First-principles data

Within DFT (PBEsol), Si$_{2}$CGe (P3m1, #156) (+0.5% biaxial strain in the (0001) plane) is found to have a density of states within about 0.4 eV of the Fermi level of 0.225 states/eV per atom, an energy relative to the unstrained cell of 0.311 meV/atom and a mean in-plane stress, positive in tension of 0.765 GPa.
Within DFT (PBEsol), TiTaWCo$_{9}$ (P3m1, #156) (-1.2% uniaxial strain along [0001]) is found to have a density of states within about 0.4 eV of the Fermi level of 1.060 states/eV per atom, an energy relative to the unstrained cell of 2.542 meV/atom and a uniaxial stress, positive in tension of -5.893 GPa.
Within DFT (PBE), HfZr$_{2}$CN$_{2}$ (C2, #5) (+1.2% uniaxial strain along [010]) is found to have a density of states within about 0.4 eV of the Fermi level of 0.274 states/eV per atom, an energy relative to the unstrained cell of 2.026 meV/atom and a uniaxial stress, positive in tension of 4.455 GPa.
Within DFT (PBEsol), ZrSiGe2 (Cm) is found to have a density of states within about 0.4 eV of the Fermi level of 0.453 states/eV per atom.
Within DFT (r2SCAN), Nb3CN2 (C2/m) (+1.2% uniaxial strain along [001]) is found to have a density of states within about 0.4 eV of the Fermi level of 0.361 states/eV per atom, an energy relative to the unstrained cell of 1.899 meV/atom and a uniaxial stress, positive in tension of 4.503 GPa.
ZrNbSi2O8 (P1) (on the lattice of ZrTiSi2O8) was studied in rSCAN (remark: doubtful), where its density of states within about 0.4 eV of the Fermi level equals 0.351 states/eV per atom.
ThCoGa4 (Cmcm) was studied in AM05, where its density of states within about 0.4 eV of the Fermi level equals 0.412 states/eV per atom.
MgZn$_{2}$Sn$_{3}$O$_{6}$ (P4mm, #99) was studied in vdW-DF-cx, where its density of states within about 0.4 eV of the Fermi level equals 0.090 states/eV per atom.
Within DFT (LDA), Co$_{4}$NiSi$_{10}$ (C2/m, #12) is found to have a density of states within about 0.4 eV of the Fermi level of 0.290 states/eV per atom.
Within SCAN, ordered AuAl$_{1.25}$Ga$_{0.75}$ (P$\bar{4}$3m, #215) is found to have a density of states within about 0.4 eV of the Fermi level of 0.306 states/eV per atom.
Within DFT (PBEsol), Ge$_{3}$Si$_{2}$C (Cm, #8) (remark: doubtful: the cell's symmetry or starting geometry may have kept it from a lower structure) is found to have a density of states within about 0.4 eV of the Fermi level of 0.110 states/eV per atom.
Within vdW-DF2, B2 W$_{0.5}$Mo$_{0.5}$ is found to have a density of states within about 0.4 eV of the Fermi level of 0.595 states/eV per atom and an energy relative to the Cmmm order of -8.182 meV/atom.